First-principles data

Within r2SCAN, interstitial Li complexed with a Sr atom occupying a Hf lattice site in baddeleyite-type hafnium(IV) oxide (q = -1) (remark: such values missed their lab check, which had only other elements) is found to have an initial-state Hf 4f BE shift vs. pristine bulk (one atom, 2.0 Å from defect center) of -0.16 eV, an initial-state Hf 4f BE shift vs. pristine bulk (one atom, 2.3 Å from defect center) of -0.17 eV and an initial-state Hf 4f BE shift vs. pristine bulk (one atom, 4.6 Å from defect center) of -0.02 eV.